Computed values

bare, unpassivated amorphous HfO2, C atom (in C5H7O2; bonded to H and 2 C) of reacted acetylacetone (enol) (split into C5H7O2 (on Hf) and H (on O)), θ = 0.84 nm⁻² / PBEsol ΔSCF on r²SCAN+rVV10 geometries (remark: its lab check passed, but had no case like this; one small patch, and a learned potential made the glass; other products may be lower) / core-level C 1s binding energy (from the vacuum level of the adsorbate-free surface, calibrated to one measured line) 290.37 eV
(101) face of α-cristobalite SiO2, hydroxylated with 4.9 single silanols per nm², then loaded with 2.5 HF per nm², one impact of a neutral 25 eV Ar atom, normal incidence, aimed 0.1 Å from the highest Si atom, on a line passing 0.65 Å from an F 0.4 Å above the top and 0.10 Å from an Si 1.1 Å below the top, slab at 0 K, at the moment of greatest force on the projectile / r²SCAN molecular dynamics (remark: the total energy wasn't well conserved; one trajectory, not a mean) / kinetic energy of the projectile 12.82 eV